Compound  Method  Remark  Result
interface between Pt₃Al and HfO₂  r²SCAN with HSE06 band edges  a learned potential made the glass; doubtful  hole Schottky barrier 3.11 eV
Fe3V on amorphous HfO2  r²SCAN with HSE06 band edges  a learned potential made the glass; doubtful  hole Schottky barrier 3.85 eV
V on amorphous Al2O3  r²SCAN with HSE06 band edges  a learned potential made the glass; doubtful  hole Schottky barrier 4.57 eV
interface between AuMo and ZrO₂  r²SCAN with HSE06 band edges  a learned potential made the glass; doubtful  hole Schottky barrier 3.54 eV
interface between Ba₃Hf and HfO₂  r²SCAN with HSE06 band edges  a learned potential made the glass; doubtful  hole Schottky barrier 4.53 eV
Al3Ca on amorphous ZrO2  r²SCAN with HSE06 band edges  a learned potential made the glass; doubtful  hole Schottky barrier 4.34 eV
interface between Pd and Al₂O₃  r²SCAN with HSE06 band edges  a learned potential made the glass; doubtful  hole Schottky barrier 3.34 eV
amorphous Hf2La2O7 on 4H-SiC  r²SCAN with hybrid band edges  a learned potential made the glass  valence band discontinuity (barrier for holes) 2.03 eV
BiOCl monolayer in contact with VSe₂  r²SCAN+rVV10 with HSE06 band edges  this method failed a lab check: a barrier's change between two contacts, against spectra  hole Schottky barrier 3.00 eV
Zr3Ni on amorphous ZrO2  r²SCAN with HSE06 band edges  a learned potential made the glass; doubtful  hole Schottky barrier 4.23 eV
interface between W₃Al and Al₂O₃  r²SCAN with HSE06 band edges  a learned potential made the glass; doubtful  hole Schottky barrier 4.55 eV
Nb₀.₈Sc₀.₂O₂.₃ on a GaN substrate  r²SCAN with hybrid band edges  a learned potential made the glass  valence band discontinuity (barrier for holes) 1.24 eV
Nb₀.₅Si₀.₅O₁.₃₇N₀.₅₉ on a GaN substrate  r²SCAN with hybrid band edges  a learned potential made the glass  valence band discontinuity (barrier for holes) 0.346 eV
Ir3Nb on amorphous SiO2  r²SCAN with HSE06 band edges  a learned potential made the glass; doubtful  hole Schottky barrier 4.75 eV
amorphous Al2O3 on 4H-SiC  r²SCAN with hybrid band edges  a learned potential made the glass  valence band discontinuity (barrier for holes) 3.41 eV
interface between Mo₃Sc and ZrO₂  r²SCAN with HSE06 band edges  a learned potential made the glass; doubtful  hole Schottky barrier 4.21 eV